First-principles data

At the r2SCAN level, CaS4Sc2 (Pnma) shows a bulk modulus divided by modulus of rigidity of 1.88, a longitudinal wave speed c_L of 6.67 km s⁻¹, a shear-wave speed c_s of 3.72 km s⁻¹, a Debye velocity of 4.15 km s⁻¹, a Debye temperature θ_D of 449 K and a minimum phonon thermal conductivity of 1.0 W/(m·K).
At the r²SCAN+rVV10 level, PdSe6Cl2 (P21/c) shows a bulk modulus divided by modulus of rigidity of 2.65, a longitudinal wave speed c_L of 2.65 km s⁻¹, a shear-wave speed c_s of 1.33 km s⁻¹, a Debye velocity of 1.49 km s⁻¹, a Debye temperature θ_D of 150 K and a minimum phonon thermal conductivity of 0.34 W/(m·K).
According to r2SCAN, Cu3O2(PO4) (Cmc21) has a bulk modulus divided by modulus of rigidity of 1.51, a longitudinal wave speed c_L of 4.79 km s⁻¹, a shear-wave speed c_s of 2.84 km s⁻¹, a Debye velocity of 3.15 km s⁻¹, a Debye temperature θ_D of 415 K and a minimum phonon thermal conductivity of 1.1 W/(m·K).
According to r2SCAN, BaPt9Sr2 (R-3m) (remark: metallic, and in good metals electrons carry most of the heat) has a bulk modulus divided by modulus of rigidity of 2.38, a longitudinal wave speed c_L of 3.95 km s⁻¹, a shear-wave speed c_s of 2.05 km s⁻¹, a Debye velocity of 2.29 km s⁻¹, a Debye temperature θ_D of 253 K and a minimum phonon thermal conductivity of 0.62 W/(m·K).
According to r2SCAN, Ir3Mo2Zn (P4/mmm) (remark: metallic, and in good metals electrons carry most of the heat) has a bulk modulus divided by modulus of rigidity of 1.87, a longitudinal wave speed c_L of 5.51 km s⁻¹, a shear-wave speed c_s of 3.08 km s⁻¹, a Debye velocity of 3.43 km s⁻¹, a Debye temperature θ_D of 419 K and a minimum phonon thermal conductivity of 1.1 W/(m·K).
At the r2SCAN level, AgCa2Ni2 (Immm) (remark: metallic, and in good metals electrons carry most of the heat) shows a bulk modulus divided by modulus of rigidity of 2.53, a longitudinal wave speed c_L of 4.46 km s⁻¹, a shear-wave speed c_s of 2.27 km s⁻¹, a Debye velocity of 2.54 km s⁻¹, a Debye temperature θ_D of 281 K and a minimum phonon thermal conductivity of 0.69 W/(m·K).
At the r2SCAN level, KTlO (C2/m) shows a bulk modulus divided by modulus of rigidity of 1.80, a longitudinal wave speed c_L of 2.65 km s⁻¹, a shear-wave speed c_s of 1.50 km s⁻¹, a Debye velocity of 1.67 km s⁻¹, a Debye temperature θ_D of 173 K and a minimum phonon thermal conductivity of 0.38 W/(m·K).
At the r2SCAN level, BiCu2S3 (Fdd2) (remark: metallic, and in good metals electrons carry most of the heat) shows a bulk modulus divided by modulus of rigidity of 4.62, a longitudinal wave speed c_L of 3.57 km s⁻¹, a shear-wave speed c_s of 1.46 km s⁻¹, a Debye velocity of 1.65 km s⁻¹, a Debye temperature θ_D of 179 K and a minimum phonon thermal conductivity of 0.48 W/(m·K).